compound & space group & system & method & remark & result \\
\hline
GeSi₃ & P-4m2 & silver replacing germanium (Ag_Ge), ordered phase of the alloy & DD-RSH-CAM & less sure for a partly filled d or f shell; this method missed its lab check & E_CBM - E(0/-) 0.29 eV \\
2H-MoS2 & P63/mmc & In on Mo's site & DD-RSH-CAM & a lower state may be missing; this method missed its lab check & E_CBM - E(-/2-) 0.37 eV \\
ferroelectric LiTaO₃ & R3c & interstitial titanium atom (Tiᵢ) & HSE & a lower state may be missing; the guest may have taken a host atom's site; less sure for a partly filled d or f shell; the host's gap is unsure; this method missed its lab check & E_CBM - E(+/0) 0.23 eV \\
O at an interstitial site in low-density amorphous InGaZnO₄, ρ = 4.75 g cm⁻³ & - & site hosting a peroxide (O₂²⁻) unit at defect charge 0, one O lying 2.17 and 2.25 Å from two In atoms, the other 2.09 Å from Zn and 2.16 Å from In & r²SCAN & a learned potential made the glass; not checked against measurements, and a related check on crystals missed; a single hole may be bound too weakly; one site in one model; includes a lasting rearrangement of the glass & E_CBM - E(-/2-) 1.17 eV; E(-/2-) - E_VBM 0.44 eV \\
O interstitial in amorphous In-Zn-O (In:Zn = 1:3) & - & at a site where it sits at charge 0 as a peroxide ion, one O bonded to Zn at 1.94, 2.08 and 2.15 Å, the other O to Zn at 1.99, 2.14 and 2.29 Å & r²SCAN & a learned potential made the glass; not checked against measurements, and a related check on crystals missed; a single hole may be bound too weakly; one site in one model; includes a lasting rearrangement of the glass; a lower form of another sort isn't counted & E_CBM - E(0/-) 0.09 eV \\
S_P in free-standing monolayer phosphorene & - & - & r2SCAN+rVV10 & such values missed their lab check & E_CBM - E(0/-) -0.11 eV \\
N on O's site in amorphous Ga-Zn oxide (Ga:Zn = 1:1) & - & at an O site originally bonded to Ga at 1.85 Å, Ga at 1.89 Å, Zn at 2.12 Å, Zn at 2.25 Å & DD-PBE0 & a learned potential made the glass; not checked against measurements, and a related check on crystals missed; a single hole may be bound too weakly; one site in one model & E_CBM - E(+/0) 2.39 eV; E_CBM - E(0/-) 1.86 eV; E(+/0) - E_VBM 1.70 eV; E(0/-) - E_VBM 2.24 eV \\